Simulation summary

* AsIn$_{6}$P$_{4}$Sb (space group #8), ε$_{biax}$ = -3% in the (010) plane: r2SCAN meta-GGA lattice parameter a 21.55 Å, b lattice parameter 4.375 Å, c 7.188 Å, density 5.246 g cm⁻³, average nearest-neighbor distance 2.546 Å, shortest Sb–X distance (X in the first shell) 2.712 Å
* CHfTi (space group #69): PET-OMat-S (machine-learned potential) enthalpy of formation -0.2 eV atom⁻¹